DFT results

r²SCAN gives tetragonal Ta₅As₄ (space group I4/m) a G-modulus of 79.7 GPa and a modulus of elasticity in tension of 200 GPa.
r2SCAN+rVV10 gives monoclinic P₂Te₃ (space group P2₁/c) a ρ of 4.97 g cm⁻³, an energy above the lowest-energy combination of other phases of 125 meV per atom and an E_coh per atom of 2.80 eV atom⁻¹.
r2SCANh gives monoclinic LiMg₅Nb₅O₁₇(SO₄) (space group Cc) a formation energy from the elements of -2.7 eV atom⁻¹.
r2SCAN+rVV10 gives tetragonal CsRb₅Mg₅Br₂Cl₁₄ (space group I4mm) (nonmagnetic calculation) a calculated minimum vertical gap between the valence and conduction bands of 5.13 eV.
r²SCAN gives the (221) surface of cubic Bi₁₃O₂₀ (space group P23) a γ_surf of 0.5 J m⁻².
r²SCAN predicts that tetragonal MoNi₄Cu₂Pb (space group I4̄m2) has a K0 of 108 GPa.
r2SCAN+rVV10 predicts that Co2ZnGa4Si (space group P2) has a ρ of 6.98 g cm⁻³, an E_coh per atom of 3.74 eV atom⁻¹ and a N(EF) of 0.139 per eV per atom.
RPA, on RPBE's structures gives the (101̄4) surface of rhombohedral TiNbC₂ (space group R3̄m) (sites: 1) an adsorption energy ΔE_ads of H at the random-phase approximation (RPA) level of 0.15 eV.
r²SCAN gives trigonal MgPdUO₆ (space group P312) a ρ of 7.11 g cm⁻³, an energy above the lowest-energy combination of other phases of 84 meV per atom and an E_coh per atom of 5.37 eV atom⁻¹.
r²SCAN predicts that orthorhombic Ba₂Au₂Zn (space group Immm) has a calculated band-gap energy of 0.0 eV.
r²SCAN predicts that tetragonal TiNb₂Al₃ (space group P4/mmm) has a G-modulus of 69 GPa and a modulus of elasticity in tension of 179 GPa.
r²SCAN predicts that rhombohedral Ti₂Co₅Al₃ (space group R3̄m) has a largest atom-resolved magnetic moment of 1.03 μ_B, a μ0M of 0.00 T, an abs(P(EF)) of 0.00 % and a magnetic energy difference ΔE = E_other − EFM (lowest-energy other order) of -25 meV per magnetic atom.